[DFT-HSE06] C vacancy near the 4H-SiC/nitrided SiO2 interface, polar faces, 0.8 Å into the 4H-SiC from interface 2, the C face, (000-1), of 4H-SiC against nitrided SiO2, at a site bonded to 1 O + 3 Si (remark: one site in one model; one charge is only metastable; this method missed its lab check): vertical level above valence band of 4H-SiC (charge 0 to -1) = 3.68 eV, relaxation energy after the vertical transition (charge 0 to -1) = 0.36 eV, vertical level above valence band of 4H-SiC (charge -1 to 0) = 2.61 eV, relaxation energy after the vertical transition (charge -1 to 0) = 0.72 eV, mass-weighted displacement ΔQ between the charge states (0/-1) = 2.5 amu^½ Å